{"compound": "[Rh(CH3N5)(OH)(H2O)4]²⁺(aq)", "system": "octahedral, singlet, ligand bound by 1 ring N, protonated at ring N; ligand, in any protonation state: 5-aminotetrazolate", "method": "B3LYP-D4/C-PCM with no outer waters", "length of the bond between Rh and the ring N of the ligand [Å]": 2.003, "Rh–O(hydroxo) bond length [Å]": 1.980, "length of the shortest Rh–OH₂ bond [Å]": 2.052, "d_max(Rh–OH2) [Å]": 2.121}